Computed values

| compound | method | result |
|---|---|---|
| tetragonal yttrium disilicide (001) grown on rhombohedral Ba₂NF(101̄4) | r2SCAN+rVV10 | shortest interfacial contact distance 1.76 Å; interfacial dipole energy 3.36 eV |
| hexagonal ZrNi₃(101̄0) grown on orthorhombic Bi₂TeO₆(110) | r2SCAN+rVV10 | shortest interfacial contact distance 1.90 Å; interfacial dipole energy -0.73 eV |
| orthorhombic AuSn₄(010) grown on silica(100) (P4₁2₁2) | r2SCAN+rVV10 | shortest interfacial contact distance 2.02 Å |
| α-Ta(110) grown on trigonal tellurium(101̄0) | r2SCAN+rVV10 | shortest interfacial contact distance 2.67 Å; interfacial dipole energy 0.28 eV |
| Fm-3m PaN(110) on F-43m CdS(110) | r2SCAN+rVV10 | shortest interfacial contact distance 2.68 Å; interfacial dipole energy -1.74 eV |
| β-Mn-type Mo₃Al₂C(100) grown on 4H silicon carbide (101̄0) | r2SCAN+rVV10 | shortest interfacial contact distance 1.56 Å; interfacial dipole energy -0.52 eV |
| tetragonal MnGa(001) grown on tin selenide (010) (Cmcm) | r2SCAN+rVV10 | shortest interfacial contact distance 2.43 Å |
| monoclinic zirconium tritelluride (101̄) grown on cubic copper tantalum sulfide (110) | r2SCAN+rVV10 | shortest interfacial contact distance 2.51 Å; interfacial dipole energy -0.34 eV |